Calculated properties

r²SCAN gives the (110) Hf₅NbFe₄ surface (P4/mmm, #123) (6.6 Å film) a surface energy of 2.1 J/m^2.